Computed values

ZnMg2O3 in #15 by HSE06 hybrid DFT → calculated minimum vertical gap between the valence and conduction bands 4.92 eV
MgBa2Li2Cs2F10 in #139 by r2SCAN+rVV10 → cell volume per atom 15.3 A^3/atom
MgCaPO3N in #62 by PBEsol, at the ground state's structure → estimated energy separation from the Ce³⁺ 5d state to the conduction band minimum 0.94 eV
CaInGaO4 in Pnma by r2SCAN+U, scaled to measurement → r2SCAN+U-derived photon energy of Mn(II) emission 2.20 eV
Al3SbP2 in I-4m2 by HSE06 hybrid DFT → calculated band-gap energy 1.60 eV
Hf3CoIrCuInSb2 in Pm by r2SCAN meta-GGA → formation energy per atom -0.39 eV/atom
WRe4C3 in P-6m2 by r2SCAN meta-GGA → shear modulus μ 287 GPa, modulus of elasticity 700 GPa
Cd3Hg7AgGdTe4Se8 in #1 by r2SCAN+rVV10 → formation energy per atom -0.44 eV/atom
TiV2O7 in C2/c by r2SCAN meta-GGA → cell volume per atom 18.1 A^3/atom
TiCr2O8 in #12, (001) surface plane by HSE06, as a correction to r2SCAN+rVV10 (remark: the crystal distorts in a learned potential) → HSE06 ionisation potential (IP) for the lowest-energy facet 9.44 eV, depth of the HSE06 conduction band minimum below the vacuum level 6.64 eV
Sn3Sc4O12 in #2 by r2SCAN meta-GGA → formation energy per atom -2.88 eV/atom
PbCd15Ge8Si8P32 in #81 by r2SCANh → formation energy per atom -0.21 eV/atom
ZnMo2O7 in P21, (101) surface by r2SCAN meta-GGA → specific surface energy 0.27 J m-2
Si2OCl6 in P21/c by r2SCAN+rVV10 → magnetic moment per atom 0.00 Bohr magnetons per atom
Ba7KSb3Te3 in #146, (4-3-11) surface plane by r2SCAN+rVV10 → specific surface energy 0.59 J m-2
Cr3Se5 in P2/m by r2SCAN meta-GGA → formation energy per atom -0.67 eV/atom
LaCsO2 in #194, (0001) surface plane by r2SCAN+rVV10 → semilocal IP 2.17 eV, χ (semilocal DFT) -1.15 eV
SnIn2Te in #122 by r2SCANh → magnetic moment per atom 0.00 Bohr magnetons per atom
Al8BeZn3O16 in #122 by r2SCAN meta-GGA → cell volume per atom 9.1 A^3/atom
WTeS in #186 by r2SCAN meta-GGA → magnetic moment per atom 0.00 Bohr magnetons per atom
Zn3Ir3Ni2 in #38, (001) surface plane by r2SCAN meta-GGA → H2O adsorption energy using the regularized-restored SCAN (r²SCAN) functional -0.58 eV
SnMg4As4 in #215 by r2SCAN+rVV10 → bulk modulus 50 GPa
InZnY3CaSe8 in #26 by r2SCAN+rVV10 → cell volume per atom 28.1 A^3/atom
barium digermanide in #62 by r2SCAN meta-GGA → bulk modulus 32 GPa